With rVV10, we obtain for I on the S site (site 1 of 2) in Pt$_2$SSe$_2$Te [Cm] (1 in 6) a substitution energy of 0.51 eV.
Calculations on Y on the Ta site in wolframite TaInO$_4$ (1 in 4) with DFT-r2SCAN (remark: doubtful: two programs disagree under PBEsol) yield a substitution energy of 4.47 eV.